{"compound": "Nb4AlC2", "space_group": "Cmcm, No. 63", "system": "Sn substitutional on Al (SnAl), substituted fraction x = 1/4", "method": "optB88-vdW", "remark": "doubtful: it includes the strain energy of another functional's geometry", "substitution energy [eV]": 1.4}
{"compound": "Hf2TaS4Se2", "space_group": "P-3m1, No. 164", "system": "As substitutional on S (AsS) (site 2 of 2), substituted fraction x = 1/16", "method": "rVV10", "remark": "doubtful", "substitution energy [eV]": 2.6}
{"compound": "SrLa4Pt4", "space_group": "I4/m", "system": "(100) surface, 19.1 Å film", "method": "r2SCAN", "mean distance to the nearest neighbour [Å]": 2.908, "distance between the film's outermost nuclei [Å]": 18.04, "shortest distance between two atoms [Å]": 2.816}
{"compound": "Ta3MoS6Se2", "space_group": "Imm2", "method": "r2SCAN", "density of states within about 0.4 eV of the Fermi level [states/eV per atom]": 0.497}